Computed values

When KNa2YBr3Cl3 (P1) is calculated with SCAN (remark: doubtful), the reciprocal of the direction-averaged inverse hole effective mass is 5.584 mₑ.

We ran EAM (force field) on the (0001) surface plane of Pt<sub>7</sub>Au<sub>2</sub> (P-31m) (t<sub>film</sub> = 20.6 Å) and found that its surface formation energy is 1.6 J/m^2.

When a two-dimensional (2D) nanosheet of SnZnSe<sub>2</sub> (P6<sub>3</sub>mc) (1L) is calculated with r²SCAN-L (remark: doubtful), the ionization potential (IP) is 6.2 eV.

When Zn4Ga6Al5In (C2/m) is calculated with r²SCAN, the density of states N(E) averaged over approximately E<sub>F</sub> ± 0.4 eV is 0.341 states/eV per atom and the ΔE<sub>mix</sub> vs. Immm Zn<sub>2</sub>Ga<sub>3</sub>Al<sub>3</sub> and Immm Zn<sub>2</sub>Ga<sub>3</sub>In<sub>3</sub> is 25.40 meV/atom.

We ran HSE06 on Cu substituting for Ni in NiAl7 (Fm-3m) (1 in 4) and found that its density of states N(E) averaged over approximately E<sub>F</sub> ± 0.4 eV is 0.336 states/eV per atom.

We ran vdW-DF on a (11-20)-oriented surface of RhCoCu2Al6 (P3m1) (4.1 Å thick) and found that its theoretical VBM–CBM gap is 0.0 eV.

We ran BEEF-vdW on the (11-20) surface of CsCrVCl6 (P312) (12.4 Å film) (remark: doubtful: it includes the strain energy of another functional's geometry) and found that its surface formation energy is 0.3 J/m^2.

When a neutral Ca vacancy (site 1 of 2) in Ca3Mg4La (P4/mmm) (32-atom cell) is calculated with HSE06, the density of states N(E) averaged over approximately E<sub>F</sub> ± 0.4 eV is 0.801 states/eV per atom.

When CsLaIn<sub>2</sub>Br<sub>6</sub> (R3) is calculated with vdW-DF2, the theoretical maximum gap around the Fermi energy is 2.500 eV and the theoretical energy gap between occupied and unoccupied states is 2.500 eV.

When Hf<sub>3</sub>NbRh<sub>12</sub> (Im-3m) is calculated with PET-OMAD-S (machine-learned potential), the shear sound speed (polycrystalline) is 2.988 km/s and the Debye temperature from elastic wave velocities is 405.7 K.

We ran PBEsol on the (110) surface plane of ordered InP<sub>0.5</sub>As<sub>0.5</sub> (P4/mmm) (t<sub>film</sub> = 11.1 Å) and found that its surface formation energy is 0.4 J/m^2.

We ran PBEsol+D3 on a sheet of GeP (R3m) (1 layer) and found that its E<sub>vac</sub> − E<sub>CBM</sub> is 4.4 eV.